Calculated properties

Compound; System; Functional; Remark; Result
polar orthorhombic (Pca21) HfO2 with Sr on 6.25% of the cation sites and compensating vacancies on 3.12% of the O sites; (001) film at 0% biaxial strain, one quasi-random Hf30Sr2O62 cell, single domain, axis 1 the long one and 3 along the polarization as counted from fluorite; r²SCAN; not checked against measurements; "C11 346 GPa; C22 358 GPa; C33 366 GPa; C23 117 GPa; C13 105 GPa; C12 131 GPa"
polar orthorhombic (Pca21) ZrO2 with Ta on 12.5% of the cation sites and N on 6.25% of the anion sites; stress-free, one quasi-random Zr28Ta4O60N4 cell, single domain, axis 1 the long one and 3 along the polarization as counted from fluorite; r2SCAN+rVV10; not checked against measurements; "C11 380 GPa; C22 400 GPa; C33 396 GPa; C23 134 GPa; C13 112 GPa; C12 143 GPa"
polar orthorhombic HfO2 (space group Pca2₁); (101) film at +2% biaxial strain, single domain, axis 1 the long one and 3 along the polarization as counted from fluorite; r2SCAN+rVV10; not checked against measurements; "C11 343 GPa; C22 413 GPa; C33 396 GPa; C23 121 GPa; C13 93 GPa; C12 116 GPa"
vacancy-compensated Ba-doped Pca2₁ HfO2, Ba on 3.12% of cation sites and vacancies on 1.56% of O sites; (111) film at 0% biaxial strain, one quasi-random Hf31BaO63 cell, single domain, axis 1 the long one and 3 along the polarization as counted from fluorite; r2SCAN+rVV10; not checked against measurements; "C11 389 GPa; C22 379 GPa; C33 380 GPa; C23 123 GPa; C13 113 GPa; C12 144 GPa"
La,Al-codoped polar orthorhombic (Pca2_1) ZrO2 with La on 6.25% and Al on 6.25% of the cation sites and compensating vacancies on 3.12% of the O sites; stress-free, one quasi-random Zr28La2Al2O62 cell, single domain, axis 1 the long one and 3 along the polarization as counted from fluorite; HSE06; "not checked against measurements; the polar phase is strongly distorted"; "C11 266 GPa; C22 335 GPa; C33 372 GPa; C23 122 GPa; C13 93 GPa; C12 107 GPa"
polar orthorhombic (Pca21) Hf0.5Zr0.5O2 with Ce on 6.25% of the cation sites; (001) film at +2% biaxial strain, one quasi-random Hf15Zr15Ce2O64 cell, single domain, axis 1 the long one and 3 along the polarization as counted from fluorite; r²SCAN; not checked against measurements; "C11 201 GPa; C22 359 GPa; C33 349 GPa; C23 109 GPa; C13 56 GPa; C12 59 GPa"
vacancy-compensated Sr-doped Pca2₁ ZrO2, Sr on 6.25% of cation sites and vacancies on 3.12% of O sites; (001) film at -2% biaxial strain, one quasi-random Zr30Sr2O62 cell, single domain, axis 1 the long one and 3 along the polarization as counted from fluorite; LDA; not checked against measurements; "C11 393 GPa; C22 329 GPa; C33 370 GPa; C23 130 GPa; C13 145 GPa; C12 188 GPa"
Al,Ga-codoped polar orthorhombic (Pca2_1) Hf0.5Zr0.5O2 with Al on 6.25% and Ga on 6.25% of the cation sites and compensating vacancies on 3.12% of the O sites; stress-free, one quasi-random Hf14Zr14Al2Ga2O62 cell, single domain, axis 1 the long one and 3 along the polarization as counted from fluorite; PBEsol; "not checked against measurements; the polar phase is strongly distorted"; "C11 301 GPa; C22 350 GPa; C33 351 GPa; C23 124 GPa; C13 91 GPa; C12 120 GPa"
wz-AlN with a cation-site In concentration of 25%; stress-free, one quasi-random Al36In12N48 cell, single domain; LDA; not checked against measurements; "C11 340 GPa; C12 135 GPa; C13 109 GPa; C33 343 GPa; C44 92 GPa"
polar orthorhombic (Pca21) HfO2 with Al on 6.25% of the cation sites, Si on 3.12% of the cation sites and compensating vacancies on 1.56% of the O sites; stress-free, one quasi-random Hf29Al2SiO63 cell, single domain, axis 1 the long one and 3 along the polarization as counted from fluorite; r2SCAN+rVV10; not checked against measurements; "C11 308 GPa; C22 401 GPa; C33 412 GPa; C23 140 GPa; C13 94 GPa; C12 124 GPa"
Hf0.5Zr0.5O2 (Pca2₁) doped with Ti at 6.25% of the cation sublattice; (001) film at -1% biaxial strain, one quasi-random Hf15Zr15Ti2O64 cell, single domain, axis 1 the long one and 3 along the polarization as counted from fluorite; PBEsol; not checked against measurements; "C11 399 GPa; C22 388 GPa; C33 387 GPa; C23 134 GPa; C13 120 GPa; C12 165 GPa"
wurtzite-type GaN with zinc substituted on 16.7% and tantalum on 8.33% of the cation sites; stress-free, one quasi-random Ga36Zn8Ta4N48 cell, single domain; r2SCAN+rVV10; not checked against measurements; "C11 320 GPa; C12 134 GPa; C13 105 GPa; C33 342 GPa; C44 82 GPa"